First-principles data

## Ag substituting for Ti at the (113) twin boundary in C54 TiSi2, 1.4 solute atoms per nm², with a the shortest axis and c the longest
DFT (PBEsol) results
remark: not checked against measurements
ΔE_seg, most stable site, referenced to the like site in bulk TiSi2 (negative for binding): -1.52 eV